DFT results

Sr2CrO4 in Pnma; r2SCAN+U; nearest neighbours (Cr–O): 1.74 Å; nearest neighbours (Sr–O): 2.37 Å
beta-RbSmMo2O8; r2SCAN; nearest neighbours (Mo–O): 1.72 Å; nearest neighbours (Sm–O): 2.34 Å; nearest neighbours (Rb–O): 2.85 Å
C14H10CuN6O4 in Cc, no. 9; r2SCAN+rVV10; nearest neighbours (N–H): 1.04 Å; nearest neighbours (C–H): 1.08 Å; nearest neighbours (C–O): 1.25 Å; nearest neighbours (N–N): 1.31 Å; nearest neighbours (C–N): 1.36 Å; nearest neighbours (Cu–N): 1.98 Å
CaScTaIr2 in I-4m2, no. 119; r2SCAN; nearest neighbours (Ir–Ir): 2.59 Å; nearest neighbours (Sc–Ir): 2.62 Å; nearest neighbours (Ta–Ir): 2.62 Å; nearest neighbours (Ca–Ir): 3.35 Å
NdRhSi2 in Cmcm, no. 63; r2SCAN; nearest neighbours (Rh–Si): 2.35 Å; nearest neighbours (Nd–Si): 3.18 Å
Ca5InGa2 in I4/mcm, no. 140; r2SCAN; nearest neighbours (Ga–Ga): 2.46 Å; nearest neighbours (Ca–Ga): 3.18 Å; nearest neighbours (Ca–In): 3.39 Å
C9H11CuNO3 in P-1, no. 2; r2SCAN+rVV10; nearest neighbours (H–C): 1.08 Å; nearest neighbours (C–O): 1.24 Å; nearest neighbours (N–C): 1.34 Å; nearest neighbours (Cu–O): 1.92 Å
Nb2NiIr in P4/mmm, no. 123; r2SCAN; nearest neighbours (Nb–Ir): 2.76 Å; nearest neighbours (Nb–Ni): 2.76 Å
La4Cu in I4/m, no. 87; r2SCAN; nearest neighbours (La–Cu): 3.13 Å
CsBa2SnS4Cl in P21/c; r2SCAN+rVV10; nearest neighbours (Sn–S): 2.37 Å; nearest neighbours (Ba–S): 3.14 Å; nearest neighbours (Ba–Cl): 3.20 Å; nearest neighbours (Cs–S): 3.50 Å
RuIrGaAl in F-43m; r2SCAN; nearest neighbours (Ir–Ga): 2.59 Å; nearest neighbours (Ru–Al): 2.59 Å; nearest neighbours (Ru–Ga): 2.59 Å
C18H26CuN4O4 in P-1, no. 2; r2SCAN+rVV10; nearest neighbours (H–C): 1.08 Å; nearest neighbours (C–O): 1.24 Å; nearest neighbours (N–C): 1.34 Å; nearest neighbours (Cu–O): 1.97 Å
Zr2RuCu in P4/mmm; r2SCAN; nearest neighbours (Zr–Cu): 2.82 Å; nearest neighbours (Zr–Ru): 2.82 Å
CsCoPuSe3 in Cmcm, no. 63; r2SCAN+rVV10; nearest neighbours (Co–Se): 2.41 Å; nearest neighbours (Pu–Se): 2.85 Å; nearest neighbours (Cs–Se): 3.58 Å
Sm3SbO7 in Cmcm, no. 63; r2SCAN; nearest neighbours (Sb–O): 1.98 Å; nearest neighbours (Sm–O): 2.26 Å
Sc12InAl3 in P4/mmm, no. 123; r2SCAN; nearest neighbours (Sc–Al): 3.13 Å; nearest neighbours (Sc–Sc): 3.13 Å; nearest neighbours (Sc–In): 3.16 Å
WPt6Cu in P4/mmm, no. 123; r2SCAN; nearest neighbours (Pt–Pt): 2.74 Å; nearest neighbours (W–Pt): 2.74 Å; nearest neighbours (Pt–Cu): 2.76 Å
Y3Ni3In in Cmcm, no. 63; r2SCAN; nearest neighbours (Ni–Ni): 2.36 Å; nearest neighbours (Ni–In): 2.69 Å; nearest neighbours (Y–Ni): 2.89 Å
Zr4C3P in P63/mmc, no. 194; r2SCAN; nearest neighbours (Zr–C): 2.30 Å; nearest neighbours (Zr–P): 2.67 Å
Ba3PI2 in C2/m, no. 12; r2SCAN+rVV10; nearest neighbours (Ba–P): 3.17 Å; nearest neighbours (Ba–I): 3.44 Å
Ba2AmMoO6 in C2/m, no. 12; r2SCAN+U; nearest neighbours (Mo–O): 1.93 Å; nearest neighbours (Am–O): 2.23 Å; nearest neighbours (Ba–O): 2.80 Å
NiV2O6·4H2O in C2/c; r2SCAN+U; nearest neighbours (O–H): 0.97 Å; nearest neighbours (V–O): 1.65 Å; nearest neighbours (Ni–O): 2.01 Å
Ni14RuGa in Amm2, no. 38; r2SCAN; nearest neighbours (Ni–Ni): 2.46 Å; nearest neighbours (Ni–Ga): 2.49 Å; nearest neighbours (Ni–Ru): 2.49 Å
Cs3Ce3ThTe8 in R-3m, no. 166; r2SCAN+rVV10; nearest neighbours (Th–Te): 3.15 Å; nearest neighbours (Ce–Te): 3.20 Å; nearest neighbours (Cs–Te): 3.82 Å
La6CoPdPt2 in R3, no. 146; r2SCAN; nearest neighbours (La–Co): 2.82 Å; nearest neighbours (Pd–Pt): 2.89 Å; nearest neighbours (La–Pt): 2.93 Å
CuFeF5 in P-1, no. 2; r2SCAN+U; nearest neighbours (Cu–F): 1.87 Å; nearest neighbours (Fe–F): 1.92 Å
Sr2Ir4InSb3 in P-4m2, no. 115; r2SCAN; nearest neighbours (Ir–Sb): 2.58 Å; nearest neighbours (Ir–In): 2.67 Å; nearest neighbours (Sr–Ir): 3.40 Å
FeTaSe3 in Cmc21, no. 36; r2SCAN+rVV10; nearest neighbours (Fe–Se): 2.36 Å; nearest neighbours (Ta–Se): 2.49 Å
Tb4Mg3Co2 in P2/m; r2SCAN; nearest neighbours (Co–Co): 2.32 Å; nearest neighbours (Tb–Co): 2.72 Å; nearest neighbours (Mg–Co): 3.08 Å; nearest neighbours (Mg–Mg): 3.13 Å
CsMg4AsP2 in P4/mmm, no. 123; r2SCAN+rVV10; nearest neighbours (Mg–P): 2.52 Å; nearest neighbours (Mg–As): 2.77 Å; nearest neighbours (Cs–P): 3.90 Å
C12H20OS4 in P-1, no. 2; r2SCAN+rVV10; nearest neighbours (C–H): 1.08 Å; nearest neighbours (C–C): 1.34 Å; nearest neighbours (O–S): 1.50 Å; nearest neighbours (C–S): 1.75 Å; nearest neighbours (S–S): 2.05 Å
Th3WN6 in Cmc21, no. 36; r2SCAN; nearest neighbours (W–N): 1.86 Å; nearest neighbours (Th–N): 2.30 Å